DFT-PBE run on ordered Sn₀.₅Ge₀.₅Se (Pmc2₁), 2D sheet, N = 3 layers finished: computed band gap Eg = 0.48 eV
DFT-PBEsol run on FeI2 (P-3m1), sheet, 3 layers finished: computed band gap Eg = 0.00 eV
GW (G0W0@PBEsol) run on KLaHfTiO6 (F-43m) finished: computed band gap Eg = 3.78 eV
HSE06@PBE run on diamond cubic silicon (110) surface, film thickness: 7.7 Å, termination: H finished: computed band gap Eg = 1.86 eV [experimental value: bulk Si (cubic, Fd-3m): band gap 1.12 eV (298 K)]
DFT-PBEsol run on Ag₂BaS₂ (P-3m1) finished: computed band gap Eg = 0.79 eV
DFT-PBE run on ordered Ga₀.₅Al₀.₅N, (11-20) slab, about 8 Å thick, with scandium in place of the outermost gallium finished: computed band gap Eg = 2.28 eV
HSE06@PBE run on ordered Mg₀.₅Zn₀.₅O (11-20) surface (P3m1), film thickness 6.5 Å finished: computed band gap Eg = 4.00 eV [experimental value: Mg0.5Zn0.5O (alloy): band gap 4.5 eV (film)]
hybrid DFT (HSE06) run on layered LiO₂Rh finished: computed band gap Eg = 3.31 eV